Computed values

- gaseous GaCl2(dmae), name: dichloro(2-dimethylaminoethoxo)gallium: binary-encounter-Bethe (BEB) theory on G0W0 levels//ωB97X-D3(BJ) (remark: this method missed its lab check) peak total electron-impact ionization cross section 24.0 Å²
- gaseous GaH(OEt), name: ethoxohydridogallium: binary-encounter-Bethe (BEB) theory on G0W0 levels//ωB97X-D3(BJ) (remark: this method missed its lab check) peak total electron-impact ionization cross section 11.4 Å²
- gaseous Ir(C5Me5)(C2H4)2, name: bis(ethylene)(pentamethylcyclopentadienyl)iridium: binary-encounter-Bethe (BEB) theory on G0W0 levels//ωB97X-D3(BJ) (remark: not checked against measurements) peak total electron-impact ionization cross section 47.9 Å², electron energy at the peak of the ionization cross section 70 eV
- gaseous BiMe3, name: trimethylbismuth: binary-encounter-Bethe (BEB) theory on Hartree-Fock orbitals with an ωB97M-V threshold (remark: this method missed its lab check) peak total electron-impact ionization cross section 14.1 Å²